Crystal	Space group	Functional	Time between a hot electron's emissions of polar phonons [fs]	Cooling rate of a hot electron by polar phonons [eV/ps]	Mass of a hot electron [mₑ]	Difference 1/ε∞ − 1/ε0 behind the cooling
SrP3	C2/m	DFT (r2SCAN)	23.2	0.589	0.441	0.0362